Calculated properties

| Compound | Symmetry | System | Method | Result |
|---|---|---|---|---|
| Mg$_4$CdZnS$_6$ | P2/m | at 8 GPa | r2SCAN meta-GGA | computed direct gap E$_g$,dir 2.396 eV |
| Ta$_2$Ni$_3$ | P4/nmm | - | rSCAN | computed E$_{gap}$ 0.0 eV |
| FeSi2 | Fm-3m | +1.5% biaxial strain in the (111) plane, other dimensions held | MS2 | density of states N(E) averaged over approximately E$_F$ ± 0.2 eV 0.913 states/eV per atom; average v$_F$ 4.007 10⁵ m/s |
| SnSTe | R$\bar{3}$m | - | r²SCAN+rVV10 | density of states N(E) averaged over approximately E$_F$ ± 0.2 eV 0.257 states/eV per atom; relative energy vs. the P2/m polymorph 50.66 meV per atom |